First-principles data

CO2(a) → CO(a) + O(a) on the Ir(111) surface with a preadsorbed carbon density of 3.9 atoms/nm² (1.03 nm² cell) was studied in RPBE//rev-vdW-DF2 (remark: the search may have missed a lower arrangement of the layer), where its reverse activation barrier from the separately adsorbed products equals 1.21 eV, its apparent activation energy relative to the gas-phase reactant equals 1.61 eV and its transition-state energy relative to that on the clean surface, both referenced to the gas phase equals 0.52 eV.
Within harmonic transition-state theory on optB88-vdW//rev-vdW-DF2, the reaction Al(hfac)* → Al* + hfac* on Ru(0001) (hfac: hexafluoroacetylacetonate) (remark: the same calculation in rev-vdW-DF2 missed its lab check on barriers) is found to have a base-10 logarithm of the forward reaction rate constant in s⁻¹ at 200 °C of -1.8, a base-10 logarithm of the forward reaction rate constant in s⁻¹ at 300 °C of 0.9, a base-10 logarithm of the forward reaction rate constant in s⁻¹ at 400 °C of 2.8 and a log10(k_rev/s⁻¹) at 300 °C, per site at unit coverages of 10.3.